Calculated properties

Crystal  Symmetry  Case  Theory  Remark  Result
Mg3Ni2Cu  Cmmm  -  EAM (force field)  -  lowest ω_opt(Γ) (< 0 if imaginary) -71.26 cm-1
Ag3Al2GaO6  C2/m  -  DFT-HSE06  -  calculated bandgap 2.6 eV
Mo1 Se4 V1  P-6m2, No. 187  -  rVV10  without LO-TO splitting  highest Γ-point phonon frequency 327 cm-1
Ge1 La2 Rh3  R-3m, No. 166  cell parameters taken from Y₂Rh₃Ge  r2SCAN+SOC  -  density of electronic states g(E) within roughly 0.2 eV on either side of the Fermi level 0.453 states/eV per atom